Relaxed structures from a DFT study of Pd on Al's site in Ga3AlAs4 (P-43m)

They can include metastable forms and reference structures, such as a clean host or a free molecule. Learned potentials proposed many of the starting structures, and made any amorphous part.

A periodic cell (Al5As24Ga18Pd, charge -1), relaxed in r2SCAN:
48
Lattice="-5.6712 -5.6712 5.6712 -5.6712 5.6712 5.6712 -5.6712 0 -11.3425" pbc="T T T"
As -7.149 1.436 -7.086
Al -5.726 0.004 -5.698
Ga -8.529 2.94 -5.697
Ga -8.547 -2.938 -5.646
As -7.126 -1.435 -4.275
As -4.307 1.432 -4.308
As -9.945 1.486 -4.277
As -9.881 -4.422 -4.201
Ga -11.31 -2.932 -2.873
Ga -14.067 -0.021 -2.922
Ga -8.532 0.024 -2.872
Ga -2.907 0.005 -2.926
Ga -11.368 2.932 -2.86
Ga -5.685 -2.823 -2.836
As -15.531 -1.256 -1.481
As -7.039 -4.238 -1.364
As -9.93 -1.425 -1.448
As -4.275 -1.391 -1.44
As -12.73 1.429 -1.448
As -7.095 1.412 -1.431
As -9.918 4.265 -1.392
Ga -8.51 -2.816 -0.002
Al -11.332 0.006 -0.01
Al -5.687 0.004 0.012
Ga -8.508 2.824 -0.002
As -12.741 -1.392 1.439
As -7.089 -1.427 1.448
As -9.921 1.414 1.431
As -4.287 1.429 1.444
As -7.097 4.266 1.391
As -1.483 -1.255 1.481
Ga -11.332 -2.823 2.833
Ga -5.701 -2.932 2.869
Ga -14.109 0.005 2.923
Ga -8.484 0.025 2.87
Ga -2.947 -0.016 2.917
Ga -5.646 2.932 2.856
As -7.135 -4.421 4.2
As -4.315 -1.485 4.311
As -9.892 -1.431 4.272
As -7.07 1.487 4.276
Ga -8.47 -2.934 5.636
Al -11.291 0.007 5.696
Al -5.673 0.015 5.671
Ga -8.484 2.942 5.694
Pd -5.673 5.626 5.67
As -7.027 -1.487 7.027
As -9.864 1.436 7.084

A periodic cell (Al5As24Ga18Pd, charge -1, atomic moments summing to 1.3 μB), relaxed in r2SCAN:
48
Lattice="-5.6712 -5.6712 5.6712 -5.6712 5.6712 5.6712 -5.6712 0 -11.3425" pbc="T T T"
As -9.959 -1.425 -7.052
As -7.086 1.408 -7.096
Ga -8.528 -2.861 -5.663
Al -5.666 0.006 -5.677
Ga -8.499 2.861 -5.712
As -9.959 -4.3 -4.301
As -7.099 -1.408 -4.267
As -9.933 1.46 -4.269
Ga -11.334 -2.868 -2.871
Ga -14.124 -0.02 -2.882
Ga -8.521 0.022 -2.855
Ga -11.378 2.876 -2.851
Ga -5.679 -2.82 -2.838
Ga -2.823 0.016 -2.814
As -15.514 -1.368 -1.473
As -7.096 -4.245 -1.422
As -9.93 -1.414 -1.432
As -4.262 -1.413 -1.417
As -12.758 1.421 -1.425
As -7.089 1.422 -1.419
As -9.922 4.263 -1.424
Ga -8.509 -2.818 -0.001
Al -11.346 0.006 -0.006
Al -5.671 0.005 0.006
Ga -8.508 2.848 -0.002
As -9.921 -4.246 1.42
As -12.753 -1.413 1.415
As -7.085 -1.416 1.432
As -9.926 1.423 1.417
As -4.258 1.421 1.422
As -7.093 4.264 1.422
As -1.501 -1.367 1.473
Ga -11.338 -2.82 2.835
Ga -14.192 0.014 2.812
Ga -5.636 2.876 2.847
Ga -5.679 -2.87 2.868
Ga -8.496 0.021 2.852
Ga -2.891 -0.017 2.88
As -7.057 -4.3 4.302
As -9.919 -1.406 4.265
As -7.082 1.46 4.266
Ga -8.49 -2.86 5.656
Al -11.351 0.008 5.676
Al -5.673 0.018 5.671
Ga -8.514 2.863 5.707
Pd -5.672 5.524 5.67
As -7.057 -1.427 7.049
As -9.927 1.408 7.095

A periodic cell (Al5As24Ga18Pd, charge +1), relaxed in r2SCAN:
48
Lattice="-5.6712 -5.6712 5.6712 -5.6712 5.6712 5.6712 -5.6712 0 -11.3425" pbc="T T T"
As -7.089 1.424 -7.085
Ga -8.505 -2.862 -5.718
Al -5.672 -0.001 -5.66
Ga -8.467 2.883 -5.672
As -9.947 -4.35 -4.349
As -7.121 -1.428 -4.276
As -9.924 1.479 -4.28
Ga -11.357 -2.897 -2.894
Ga -5.692 -2.837 -2.855
Ga -14.067 0.033 -2.938
Ga -8.517 0.019 -2.859
Ga -11.33 2.926 -2.881
Ga -2.854 -0.048 -2.821
As -9.921 -1.446 -1.465
As -15.443 -1.293 -1.482
As -12.729 1.452 -1.471
As -7.108 -4.251 -1.439
As -4.307 -1.412 -1.419
As -7.087 1.41 -1.414
As -9.918 4.27 -1.411
Ga -8.509 -2.831 -0.003
Al -11.327 0.007 -0.041
Al -5.692 0.003 0.039
Ga -8.506 2.826 -0.004
As -9.909 -4.251 1.435
As -12.71 -1.411 1.416
As -9.924 1.411 1.411
As -7.097 4.273 1.409
As -7.095 -1.45 1.466
As -1.572 -1.289 1.484
As -4.292 1.452 1.467
Ga -14.163 -0.05 2.819
Ga -5.656 -2.896 2.891
Ga -11.323 -2.835 2.851
Ga -8.499 0.02 2.857
Ga -2.946 0.042 2.935
Ga -5.686 2.926 2.876
As -7.075 -4.345 4.35
As -9.896 -1.426 4.274
As -4.302 -1.427 4.299
As -7.09 1.48 4.278
Ga -8.512 -2.86 5.716
Al -11.343 0.002 5.659
Al -5.672 0.042 5.67
Ga -8.544 2.886 5.671
Pd -5.674 5.449 5.666
As -7.039 -1.428 7.04
As -9.924 1.422 7.088

A periodic cell (Al5As24Ga18Pd, charge +1, atomic moments summing to 1.3 μB), relaxed in r2SCAN:
48
Lattice="-5.6712 -5.6712 5.6712 -5.6712 5.6712 5.6712 -5.6712 0 -11.3425" pbc="T T T"
As -7.121 1.437 -7.073
Ga -8.509 -2.872 -5.699
Al -5.698 -0.001 -5.673
Ga -8.519 2.888 -5.645
As -7.115 -1.435 -4.265
As -9.93 1.441 -4.265
As -9.897 -4.326 -4.222
Ga -14.118 0.029 -2.888
Ga -8.509 0.007 -2.851
Ga -2.891 -0.033 -2.887
Ga -11.359 -2.872 -2.844
Ga -5.681 -2.839 -2.846
Ga -11.304 2.885 -2.849
As -7.073 -4.244 -1.402
As -9.919 -1.429 -1.442
As -4.284 -1.406 -1.427
As -15.565 -1.334 -1.446
As -12.735 1.434 -1.447
As -7.087 1.41 -1.424
As -9.916 4.268 -1.396
Ga -8.509 -2.831 -0.003
Al -11.328 0.002 -0.015
Al -5.689 0 0.016
Pd -0.006 0.004 0
Ga -8.505 2.817 -0.004
As -9.944 -4.245 1.397
As -12.732 -1.406 1.425
As -7.096 -1.433 1.441
As -9.922 1.412 1.421
As -4.283 1.435 1.445
As -7.098 4.27 1.394
As -1.456 -1.338 1.452
Ga -5.655 -2.872 2.84
Ga -11.332 -2.837 2.842
Ga -8.505 0.007 2.848
Ga -5.71 2.886 2.845
Ga -14.125 -0.034 2.882
Ga -2.897 0.031 2.885
As -7.126 -4.323 4.222
As -9.901 -1.431 4.262
As -4.279 -1.445 4.275
As -7.084 1.441 4.263
Ga -8.493 2.888 5.641
Ga -8.507 -2.871 5.692
Al -11.318 0.001 5.669
Al -5.673 0.011 5.672
As -7.066 -1.444 7.066
As -9.894 1.437 7.075

A periodic cell (Al5As24Ga18Pd, charge +3), relaxed in r2SCAN:
48
Lattice="-5.6712 -5.6712 5.6712 -5.6712 5.6712 5.6712 -5.6712 0 -11.3425" pbc="T T T"
As -7.105 1.427 -7.079
Ga -8.486 -2.823 -5.742
Al -5.685 -0.013 -5.663
Ga -8.511 2.834 -5.609
As -9.933 -4.281 -4.276
As -7.107 -1.443 -4.262
As -9.92 1.393 -4.256
As -4.256 1.41 -4.255
Ga -2.876 -0.068 -2.865
Ga -11.4 -2.833 -2.83
Ga -8.492 -0.026 -2.833
Ga -11.267 2.835 -2.847
Ga -5.676 2.799 -2.832
As -9.911 -1.448 -1.438
As -4.298 -1.421 -1.429
As -12.757 1.426 -1.449
As -7.093 1.398 -1.419
As -9.928 4.262 -1.41
Ga -8.516 -2.872 -0.016
Al -11.336 -0.014 -0.032
Al -5.697 -0.013 0.017
Pd -0.022 0 0.006
Ga -8.518 2.801 -0.018
As -7.116 -1.455 1.417
As -12.731 -1.423 1.411
As -1.443 -1.412 1.41
As -9.931 1.4 1.402
As -4.283 1.432 1.439
As -7.108 4.258 1.389
Ga -5.629 -2.83 2.81
Ga -14.15 -0.071 2.842
Ga -8.536 -0.032 2.811
Ga -11.356 2.802 2.808
Ga -5.769 2.841 2.833
Ga -2.864 0.052 2.851
As -9.924 -1.448 4.238
As -4.264 -1.422 4.244
As -12.773 1.409 4.23
As -7.116 1.392 4.24
As -7.095 -4.28 4.256
Al -11.345 -0.021 5.642
Ga -8.52 2.833 5.593
Ga -8.541 -2.829 5.723
Al -5.684 0.005 5.666
As -7.102 -1.42 7.089
As -9.935 1.423 7.064
Ga -8.501 0.053 8.472
As -9.942 -1.388 9.941

A periodic cell (Al5As24Ga18Pd, charge -3), relaxed in r2SCAN:
48
Lattice="-5.6712 -5.6712 5.6712 -5.6712 5.6712 5.6712 -5.6712 0 -11.3425" pbc="T T T"
As -7.083 1.372 -7.143
Ga -8.529 2.815 -5.77
Al -5.672 0.003 -5.711
Ga -8.548 -2.865 -5.609
As -9.96 -4.299 -4.284
As -7.074 -1.391 -4.257
As -9.946 1.421 -4.273
Ga -11.289 -2.869 -2.875
Ga -8.527 0.017 -2.855
Ga -11.444 2.81 -2.852
Ga -5.674 -2.815 -2.819
Ga -2.812 0.052 -2.834
As -7.09 -4.243 -1.392
As -9.948 -1.381 -1.408
As -4.231 -1.423 -1.42
As -12.806 1.378 -1.39
As -7.091 1.426 -1.433
As -9.943 4.233 -1.445
Ga -8.523 -2.8 -0.008
Al -11.38 0 0.019
Al -5.658 0.002 -0.033
Ga -8.52 2.849 -0.009
As -9.946 -4.246 1.383
As -12.805 -1.427 1.404
As -7.09 -1.383 1.389
As -9.946 1.425 1.417
As -4.225 1.378 1.374
As -7.09 4.231 1.425
Ga -11.36 -2.814 2.806
Ga -2.827 -0.109 2.794
Ga -8.509 0.015 2.837
Ga -14.216 0.053 2.816
Ga -5.593 2.807 2.832
Ga -5.74 -2.867 2.854
As -9.958 -1.392 4.244
As -7.067 -4.299 4.264
As -4.28 -1.451 4.264
As -7.089 1.419 4.257
As -4.298 4.252 4.274
Ga -8.48 -2.866 5.59
Al -11.363 0.005 5.696
Al -5.681 -0.033 5.663
Ga -8.508 2.816 5.748
Pd -5.679 5.655 5.66
As -7.065 4.252 7.047
As -7.079 -1.451 7.062
As -9.948 1.373 7.125
Ga -8.533 -0.107 8.532

A periodic cell (Al5As24Ga18Pd, charge -2, atomic moments summing to 0.7 μB), relaxed in r2SCAN:
48
Lattice="-5.6712 -5.6712 5.6712 -5.6712 5.6712 5.6712 -5.6712 0 -11.3425" pbc="T T T"
As -7.126 1.391 -7.116
Al -5.704 -0.003 -5.708
Ga -8.534 2.866 -5.738
Ga -8.548 -2.917 -5.633
As -7.108 -1.42 -4.272
As -9.952 1.449 -4.277
As -4.298 1.426 -4.306
As -9.914 -4.364 -4.233
Ga -11.307 -2.915 -2.872
Ga -14.138 -0.083 -2.871
Ga -8.532 0.017 -2.868
Ga -2.876 0.021 -2.89
Ga -11.409 2.871 -2.857
Ga -5.686 -2.823 -2.83
As -7.066 -4.245 -1.378
As -9.944 -1.408 -1.436
As -4.259 -1.413 -1.432
As -12.768 1.392 -1.43
As -7.095 1.416 -1.435
As -9.931 4.246 -1.421
Ga -8.52 -2.81 -0.01
Al -11.359 -0.003 0
Al -5.678 -0.002 -0.013
Ga -8.52 2.83 -0.008
As -12.778 -1.416 1.416
As -7.094 -1.409 1.418
As -1.445 -1.349 1.425
As -9.939 1.414 1.423
As -4.263 1.396 1.41
As -7.101 4.246 1.404
Ga -11.349 -2.821 2.815
Ga -5.625 2.87 2.838
Ga -5.725 -2.91 2.852
Ga -2.894 -0.078 2.851
Ga -14.157 0.022 2.871
Ga -8.5 0.018 2.853
As -7.121 -4.359 4.213
As -4.303 -1.48 4.286
As -9.928 -1.416 4.256
As -7.078 1.447 4.262
Ga -8.485 -2.91 5.609
Al -11.329 0.001 5.695
Al -5.679 -0.017 5.665
Ga -8.498 2.87 5.713
Pd -5.684 5.658 5.66
As -7.054 -1.482 7.039
As -9.903 1.395 7.101
As -9.918 -1.349 9.902

A periodic cell (Al5As24Ga18Pd, atomic moments summing to 0.7 μB), relaxed in r2SCAN:
48
Lattice="-5.6712 -5.6712 5.6712 -5.6712 5.6712 5.6712 -5.6712 0 -11.3425" pbc="T T T"
As -7.113 1.444 -7.069
As -9.977 -1.445 -7.032
Ga -8.536 -2.897 -5.675
Al -11.34 0.04 -5.669
Al -5.696 0.007 -5.665
Ga -8.504 2.926 -5.68
Pd -11.339 5.447 -5.67
As -9.947 -4.374 -4.278
As -12.699 -1.448 -4.309
As -7.127 -1.428 -4.269
As -9.936 1.493 -4.272
Ga -11.337 -2.898 -2.871
Ga -14.056 0.026 -2.945
Ga -8.524 0.031 -2.861
Ga -2.859 -0.004 -2.859
Ga -5.681 -2.821 -2.844
Ga -11.346 2.93 -2.849
As -9.923 -1.428 -1.45
As -15.472 -1.279 -1.52
As -7.075 -4.234 -1.408
As -4.281 -1.391 -1.427
As -12.732 1.444 -1.448
As -7.09 1.421 -1.418
As -9.915 4.281 -1.395
Ga -8.506 -2.818 0.003
Al -11.327 0.011 -0.017
Al -5.684 0.01 0.024
Ga -8.504 2.839 0.002
As -9.936 -4.238 1.412
As -12.73 -1.391 1.433
As -9.917 1.42 1.424
As -7.091 4.283 1.399
As -7.085 -1.431 1.457
As -1.536 -1.276 1.525
As -4.28 1.446 1.451
Ga -11.327 -2.82 2.847
Ga -5.67 -2.898 2.876
Ga -14.151 -0.003 2.862
Ga -8.487 0.028 2.865
Ga -2.949 0.035 2.948
Ga -5.664 2.93 2.851
As -7.065 -4.377 4.285
As -9.885 -1.426 4.276
As -7.074 1.491 4.276
Ga -8.474 -2.897 5.674
Al -11.314 0.014 5.67
Ga -8.502 2.928 5.684
As -9.892 1.444 7.079

A periodic cell (Al5As24Ga18Pd, atomic moments summing to 1.9 μB), relaxed in r2SCAN:
48
Lattice="-5.6712 -5.6712 5.6712 -5.6712 5.6712 5.6712 -5.6712 0 -11.3425" pbc="T T T"
As -7.086 1.419 -7.092
Ga -8.508 -2.829 -5.681
Al -5.669 0.002 -5.674
Ga -8.51 2.838 -5.671
As -9.924 -4.247 -4.254
As -7.088 -1.412 -4.256
As -9.923 1.417 -4.254
Ga -11.348 -2.831 -2.841
Ga -5.674 -2.829 -2.836
Ga -8.502 0.006 -2.837
Ga -2.836 0.003 -2.838
Ga -11.334 2.836 -2.836
As -7.089 -4.247 -1.416
As -9.922 -1.41 -1.419
As -4.254 -1.414 -1.42
As -12.763 1.418 -1.415
As -7.084 1.422 -1.418
As -9.922 4.259 -1.419
Ga -8.507 -2.828 -0.003
Al -11.347 0 0.002
Al -5.67 0.002 -0.002
Pd -0.007 -0.002 0.004
Ga -8.508 2.837 -0.003
As -9.925 -4.246 1.412
As -12.76 -1.416 1.419
As -7.092 -1.41 1.416
As -9.931 1.422 1.416
As -4.252 1.419 1.415
As -7.093 4.257 1.415
Ga -11.341 -2.83 2.833
Ga -5.665 -2.829 2.835
Ga -14.178 0.002 2.833
Ga -8.513 0.005 2.833
Ga -2.833 0.002 2.831
Ga -5.681 2.838 2.834
As -7.089 -4.247 4.248
As -9.926 -1.413 4.253
As -4.256 -1.412 4.254
As -7.091 1.417 4.252
As -4.256 4.252 4.253
Ga -8.503 -2.831 5.675
Al -11.347 0 5.672
Al -5.673 0.002 5.672
Ga -8.506 2.836 5.666
As -7.09 -1.411 7.09
As -9.931 1.417 7.09
As -7.098 4.242 7.095
Ga -8.512 0.004 8.51

A periodic cell (Al5As24Ga18Pd, charge +2, atomic moments summing to 0.6 μB), relaxed in r2SCAN:
48
Lattice="-5.6712 -5.6712 5.6712 -5.6712 5.6712 5.6712 -5.6712 0 -11.3425" pbc="T T T"
As -7.092 1.426 -7.079
Ga -8.489 -2.832 -5.733
Al -5.671 -0.003 -5.657
Ga -8.482 2.857 -5.636
As -9.927 -4.294 -4.299
As -12.741 -1.416 -4.268
As -7.111 -1.428 -4.266
As -9.917 1.438 -4.267
Ga -11.376 -2.857 -2.853
Ga -14.122 0.046 -2.889
Ga -11.288 2.881 -2.862
Ga -2.865 -0.054 -2.841
Ga -8.499 0.007 -2.842
Ga -5.656 2.827 -2.82
As -12.737 1.444 -1.456
As -7.103 -4.248 -1.435
As -15.526 -1.352 -1.436
As -9.911 -1.438 -1.448
As -4.299 -1.416 -1.42
As -7.083 1.412 -1.412
As -9.918 4.27 -1.407
Ga -8.508 -2.84 -0.004
Al -11.327 0.002 -0.031
Al -5.69 0 0.03
Ga -8.506 2.821 -0.005
As -9.914 -4.248 1.429
As -12.717 -1.414 1.418
As -7.102 -1.442 1.448
As -1.497 -1.355 1.444
As -9.925 1.413 1.409
As -7.097 4.272 1.405
As -4.282 1.445 1.454
Ga -14.151 -0.056 2.837
Ga -8.514 0.006 2.838
Ga -11.357 2.826 2.814
Ga -5.639 -2.858 2.851
Ga -2.892 0.049 2.885
Ga -5.726 2.882 2.855
As -7.095 -4.293 4.303
As -9.907 -1.423 4.262
As -4.276 -1.418 4.267
As -7.097 1.438 4.264
Ga -8.528 2.858 5.632
Ga -8.528 -2.831 5.725
Al -11.344 0 5.655
Al -5.673 0.024 5.672
Pd -5.676 5.603 5.673
As -9.924 1.425 7.082

A periodic cell (Al11As48Ga36Pd, charge +1), relaxed in r2SCAN:
96
Lattice="5.6712 11.3425 5.6712 5.6712 5.6712 -11.3425 -5.6712 11.3425 -5.6712" pbc="T T T"
Ga 0.021 14.239 -14.201
As 4.242 24.121 -12.76
As 1.446 15.59 -12.736
Al -0.022 11.38 -11.349
Ga 2.851 14.16 -11.327
Al 0.017 17.004 -11.336
Ga 2.836 19.857 -11.335
Al 5.667 22.711 -11.338
As 7.031 18.477 -9.978
As 4.267 9.881 -9.946
As 1.422 12.75 -9.92
As -1.408 15.596 -9.918
As 4.251 15.604 -9.922
As 1.414 18.439 -9.926
As 4.237 21.303 -9.929
As 7.091 24.122 -9.921
Ga 8.406 17.043 -8.596
Ga 2.838 5.731 -8.525
Ga 5.682 8.447 -8.531
Ga -0.008 8.537 -8.506
Ga 2.846 11.316 -8.521
Ga -2.847 11.402 -8.49
Ga 0.02 14.191 -8.502
Ga 5.652 14.166 -8.515
Ga 2.832 17.027 -8.506
Ga 5.642 19.873 -8.514
Ga 2.82 22.717 -8.515
As 9.832 18.345 -7.169
As 4.267 7.081 -7.074
As 1.429 9.924 -7.087
As 7.095 9.908 -7.112
As -1.388 12.761 -7.077
As 4.247 12.751 -7.096
As 1.421 15.619 -7.075
As 7.061 15.616 -7.118
As 4.242 18.45 -7.086
As 1.406 21.289 -7.098
As 7.07 21.281 -7.093
As 4.241 24.146 -7.109
Ga 2.836 2.866 -5.676
Al 0.002 5.699 -5.682
Ga 2.847 8.511 -5.665
Al 0.018 11.332 -5.657
Al 5.68 11.344 -5.696
Ga -2.839 14.133 -5.66
Ga 2.831 14.176 -5.673
Ga 8.521 14.243 -5.703
Al -0.009 17.025 -5.651
Al 5.65 17.017 -5.681
Ga 8.491 19.839 -5.705
Ga 2.818 19.871 -5.673
Ga -2.844 8.558 -5.644
As 1.44 7.074 -4.251
As 4.266 9.943 -4.256
As 1.421 12.764 -4.251
As 7.094 12.798 -4.28
As 4.236 15.614 -4.259
As 9.981 15.689 -4.303
As 7.065 18.447 -4.274
As -1.377 9.916 -4.225
As -4.156 12.619 -4.174
As -1.425 15.584 -4.242
As 1.397 18.479 -4.23
As 4.226 21.287 -4.247
Ga 5.661 14.191 -2.851
Ga 2.842 5.648 -2.818
Ga -2.836 5.682 -2.836
Ga 0.037 8.486 -2.821
Ga 5.669 8.51 -2.838
Ga 2.846 11.351 -2.832
Ga 0.018 14.186 -2.825
Ga 2.826 17.044 -2.834
Ga -0.034 19.917 -2.795
Ga -2.731 11.32 -2.74
As 1.411 4.21 -1.407
As -1.4 7.078 -1.41
As 4.258 7.086 -1.413
As 1.432 9.93 -1.413
As -1.37 12.787 -1.372
As 4.257 12.776 -1.417
As 1.416 15.632 -1.418
As 7.09 15.61 -1.446
As 4.243 18.469 -1.422
As 1.376 21.359 -1.339
Pd -0.003 0.186 -0.005
Al 0.007 5.647 -0.001
Ga 2.839 8.499 0
Al 0.002 11.333 -0.001
Al 5.66 11.347 -0.004
Ga 2.833 14.2 -0.012
As 1.409 7.089 1.408
As 4.227 9.949 1.413
As 7.077 12.771 1.403
As 4.259 15.604 1.413
Ga 2.829 5.674 2.827
Ga 5.647 14.153 2.834

A periodic cell (Al11As48Ga36Pd, atomic moments summing to 0.7 μB), relaxed in r2SCAN:
96
Lattice="5.6712 11.3425 5.6712 5.6712 5.6712 -11.3425 -5.6712 11.3425 -5.6712" pbc="T T T"
As 1.422 15.592 -12.779
As 4.239 24.111 -12.748
Ga 2.838 14.173 -11.357
Al 0.009 17 -11.355
Al -0.026 11.369 -11.337
Ga 2.832 19.851 -11.349
Al 5.668 22.698 -11.338
As 4.252 9.889 -9.954
As 7.046 18.453 -9.955
As 1.426 12.758 -9.932
As 7.081 12.756 -9.931
As -1.409 15.596 -9.925
As 4.245 15.597 -9.931
As 1.41 18.432 -9.937
As 4.235 21.288 -9.932
As 7.088 24.109 -9.923
Ga 5.677 8.428 -8.582
Ga 2.841 11.318 -8.524
Ga -2.841 11.384 -8.466
Ga 0.026 14.191 -8.508
Ga 5.654 14.167 -8.513
Ga 2.838 17.027 -8.51
Ga 8.443 17.048 -8.526
Ga 5.654 19.868 -8.518
Ga 2.815 22.695 -8.508
Ga 5.649 25.544 -8.538
As 4.263 7.061 -7.116
As 1.422 9.917 -7.096
As 7.083 9.89 -7.135
As 4.245 12.744 -7.098
As -1.373 12.773 -7.081
As 1.427 15.622 -7.077
As 7.066 15.595 -7.103
As 4.247 18.447 -7.086
As 9.864 18.389 -7.106
As 1.404 21.273 -7.088
As 7.054 21.295 -7.092
As 4.234 24.116 -7.094
Ga 2.829 2.838 -5.665
Ga 2.84 8.485 -5.689
Al 0.018 11.331 -5.661
Al 5.655 11.303 -5.7
Ga -2.798 14.172 -5.655
Ga 2.833 14.173 -5.674
Ga 8.471 14.173 -5.669
Al 5.658 17.01 -5.681
Ga 8.476 19.848 -5.716
Ga 2.83 19.865 -5.663
Ga -2.808 8.511 -5.638
Al 0.013 17.043 -5.646
As 1.432 7.065 -4.26
As 4.244 9.91 -4.262
As -4.144 12.666 -4.282
As 7.05 12.737 -4.273
As 4.241 15.604 -4.259
As 9.936 15.591 -4.328
As 7.078 18.432 -4.275
As -1.374 9.911 -4.229
As 1.42 12.763 -4.25
As -1.395 15.615 -4.246
As 1.413 18.485 -4.213
As 4.235 21.283 -4.231
Ga 8.514 17.002 -2.884
Ga 2.841 5.649 -2.823
Ga -2.839 5.674 -2.838
Ga 0.036 8.482 -2.822
Ga 5.668 8.499 -2.837
Ga -2.776 11.335 -2.803
Ga 2.841 11.339 -2.833
Ga 0.011 14.186 -2.824
Ga 5.65 14.166 -2.844
Ga 2.834 17.029 -2.828
Ga 5.67 19.849 -2.84
Ga -0.02 19.922 -2.758
As 1.423 4.223 -1.41
As -1.404 7.076 -1.414
As 4.256 7.086 -1.408
As 1.432 9.922 -1.407
As -1.388 12.772 -1.393
As 4.25 12.757 -1.405
As 1.42 15.615 -1.412
As 7.091 15.584 -1.445
As 4.267 18.432 -1.416
As 1.443 21.324 -1.306
Pd 0.001 0.082 -0.004
Al 0.009 5.645 -0.003
Ga 2.848 8.504 0.02
Al 0 11.334 -0.002
Al 5.667 11.339 0.016
Ga 2.833 14.188 0.006
Al 5.68 17.001 -0.007
As 4.238 9.951 1.442
As 7.074 12.767 1.431
As 4.259 15.598 1.42
Ga 2.835 5.672 2.83
Ga 5.632 14.148 2.867

A periodic cell (Al11As48Ga36Pd, charge +2, atomic moments summing to 0.6 μB), relaxed in r2SCAN:
96
Lattice="5.6712 11.3425 5.6712 5.6712 5.6712 -11.3425 -5.6712 11.3425 -5.6712" pbc="T T T"
Ga 0.02 14.203 -14.175
As 1.421 15.605 -12.746
Pd 5.671 5.67 -11.34
Ga 2.831 8.526 -11.327
Al -0.002 11.371 -11.332
Ga 2.847 14.187 -11.332
Al 0.009 17.025 -11.333
Ga 2.839 19.86 -11.34
Al 5.67 22.7 -11.34
As 4.26 9.933 -9.929
As 1.421 12.775 -9.923
As -1.416 15.613 -9.919
As 4.25 15.622 -9.923
As 1.417 18.45 -9.927
As 7.077 18.463 -9.931
As 4.247 21.294 -9.924
As 7.088 24.112 -9.922
Ga 2.826 5.726 -8.503
Ga 0.003 8.534 -8.496
Ga 5.641 8.496 -8.517
Ga -2.829 11.401 -8.511
Ga 2.837 11.358 -8.504
Ga 0.012 14.207 -8.506
Ga 5.658 14.193 -8.518
Ga 2.832 17.037 -8.504
Ga 8.478 17.019 -8.528
Ga 5.663 19.872 -8.506
Ga 2.829 22.704 -8.509
As 4.255 7.094 -7.073
As 1.426 9.942 -7.091
As 7.095 9.918 -7.107
As -1.394 12.768 -7.086
As 4.257 12.776 -7.093
As 1.422 15.618 -7.082
As 7.072 15.622 -7.094
As 9.926 18.398 -7.078
As 4.251 18.455 -7.09
As 1.409 21.283 -7.093
As 7.088 21.282 -7.087
As 4.241 24.118 -7.088
Ga 2.846 2.866 -5.667
Al 0.013 5.695 -5.668
Ga 2.837 8.531 -5.664
Al 5.666 11.348 -5.691
Al 0.016 11.353 -5.662
Ga -2.836 14.172 -5.7
Ga 2.832 14.189 -5.669
Ga 8.502 14.211 -5.705
Al -0.013 17.025 -5.669
Al 5.651 17.032 -5.67
Ga 2.826 19.867 -5.678
Ga -2.829 8.53 -5.645
As 4.259 9.943 -4.251
As -4.245 12.704 -4.254
As 1.419 12.779 -4.252
As 7.092 12.779 -4.267
As 4.247 15.611 -4.255
As 7.078 18.448 -4.263
As 1.425 7.1 -4.25
As -1.397 9.934 -4.248
As -1.43 15.593 -4.244
As 9.932 15.626 -4.248
As 1.41 18.456 -4.242
As 4.238 21.272 -4.246
Ga 0.018 2.85 -2.833
Ga -2.825 5.695 -2.825
Ga 2.845 5.687 -2.833
Ga 0.016 8.515 -2.824
Ga 5.672 8.516 -2.839
Ga -2.808 11.327 -2.811
Ga 2.838 11.361 -2.837
Ga 0.005 14.189 -2.83
Ga 5.658 14.187 -2.842
Ga 2.833 17.033 -2.832
Ga -0.03 19.887 -2.827
As 1.419 4.261 -1.411
As -1.405 7.105 -1.407
As 4.254 7.105 -1.408
As 1.422 9.948 -1.417
As -1.405 12.778 -1.407
As 4.248 12.778 -1.415
As 1.417 15.623 -1.417
As 7.091 15.596 -1.432
As -1.419 18.442 -1.417
As 4.255 18.448 -1.421
As 1.429 21.302 -1.398
Al 0.005 5.683 0.002
Ga 2.829 8.522 -0.005
Al 0.003 11.352 0.004
Al 5.67 11.36 -0.011
Ga 2.832 14.198 -0.002
As 1.412 7.113 1.413
As 4.25 9.951 1.413
As 7.08 12.776 1.412
As 4.256 15.604 1.422
Ga 2.822 5.686 2.823
